DFT-PBE run on rhombohedral PbSnSTe (R3m), neutral sulfur-site vacancy, cell size N_atoms = 28 finished: calculated gap between filled and empty levels = 0.201 eV
hybrid DFT (HSE06) run on trigonal ZrTiS3Se (P3m1), phosphorus on the selenium site, 1 in every 4 substituted finished: calculated gap between filled and empty levels = 0.000 eV
DFT-PBEsol run on rhombohedral In2Ga2P3As (R3m), lead on the indium site (next to 4 P), 1 in every 8 substituted finished: calculated gap between filled and empty levels = 0.000 eV
hybrid DFT (HSE06) run on ZrSiC2 (P63mc), neutral C vacancy (3-fold site), 32-atom cell finished: calculated gap between filled and empty levels = 0.000 eV
hybrid DFT (HSE06) run on monoclinic LiSbSe2 (P21/m), germanium on the antimony site, 25% Ge-doped (remark: doubtful: the step to a band edge, which was taken from another method's bands, may not hold here) finished: calculated gap between filled and empty levels = 0.000 eV
r2SCAN+D4 run on rhombohedral BiSbSeTe2 (R3m), iodine on the tellurium site (next to 3 Bi), 12.5% I-doped, under +1.5% (0001) epitaxial strain finished: calculated gap between filled and empty levels = 0.000 eV
HSE06@PBE run on trigonal Ge3N4 (germanium nitride) (P31c), carbon on the nitrogen site (site 4 of 4), 1 in every 16 substituted finished: calculated gap between filled and empty levels = 2.473 eV, net spin moment of the cell = 1 μB, largest spin moment on one atom = 0.253 μB
PW91 run on half-Heusler LuNiBi (F-43m), Au substituting for Ni, 25% Au finished: calculated gap between filled and empty levels = 0.000 eV
HSEsol run on hexagonal WMoS2Se2 (P-6m2), neutral tungsten-site vacancy, cell size N_atoms = 24 (remark: doubtful: the step to a band edge, which was taken from another method's bands, may not hold here) finished: calculated gap between filled and empty levels = 0.200 eV
AM05 run on tetragonal Cu2ZnSnS4 (CZTS) (I-4) finished: calculated gap between filled and empty levels = 0.224 eV
HSE06@PBE run on β-H2CdO2, silver on the cadmium site, 16.7% Ag-doped finished: calculated gap between filled and empty levels = 2.011 eV, net spin moment of the cell = 1 μB, largest spin moment on one atom = 0.453 μB
DFT-PBEsol run on monoclinic ordered GaAs0.8Sb0.2 (Cm), phosphorus on the arsenic site (site 3 of 4), 1 in every 12 substituted finished: calculated gap between filled and empty levels = 0.189 eV